Computed values

According to r²SCAN+rVV10, orthorhombic Cl2F2Os in Cmmm has a B0 of 28 GPa.
At the r2SCAN meta-GGA level, triclinic CuLiO9P3 in P-1 shows a calculated band gap Eg of 1.5 eV.
At the r2SCAN meta-GGA level, orthorhombic MnPd2Te2 in Ibam shows a mean Mn Bader volume of 12.0 Å³, a mean Pd Bader volume of 19.4 Å³ and a mean Te Bader volume of 26.4 Å³.
At the r2SCAN meta-GGA level, La3BC2Br2 in Pnma shows an interband part of Im ε(ω) at a photon energy of 0.5 eV of 32, an interband part of Im ε(ω) at a photon energy of 0.75 eV of 28, an interband part of Im ε(ω) at a photon energy of 1 eV of 10, an interband part of Im ε(ω) at a photon energy of 1.25 eV of 5.1, an interband part of Im ε(ω) at a photon energy of 1.5 eV of 3.8 and an interband part of Im ε(ω) at a photon energy of 2 eV of 3.1.